{"formula": "Fe2O5V", "sg": "Cc", "xc": "r2SCAN+U", "theoretical density [g/cc]": 4.87, "decomposition energy ΔEd (compound minus competing phases) [meV atom⁻¹]": 18}
{"formula": "GeMn2P", "sg": "P-6m2", "xc": "r2SCAN", "theoretical density [g/cc]": 5.83, "decomposition energy ΔEd (compound minus competing phases) [meV atom⁻¹]": 55, "cohesive energy [eV per atom]": 3.79, "N(EF) [per eV per atom]": 0.42}
{"formula": "scandium sesquichloride", "sg": "C2/m", "xc": "r2SCAN+rVV10", "theoretical density [g/cc]": 2.93, "decomposition energy ΔEd (compound minus competing phases) [meV atom⁻¹]": -8, "cohesive energy [eV per atom]": 4.55}
{"formula": "MnGaO2(OH)·H2O", "sg": "Pc", "xc": "r2SCAN+U+rVV10", "theoretical density [g/cc]": 3.66, "decomposition energy ΔEd (compound minus competing phases) [meV atom⁻¹]": 74}